Computed values

compound & system & functional & remark & Fermi level above the 4H-SiC VBM at which charge states +1 and 0 have equal formation energy [eV] \\
\hline
near-interface Si_C defect in SiO$_{2}$/4H-SiC(11$\bar{2}$0) & 0.3 Å into the 4H-SiC from interface 2, at a site bonded to 1 O + 3 Si & r2SCAN & one site in one model; the same calculation in HSE06 missed its lab check & 0.95 \\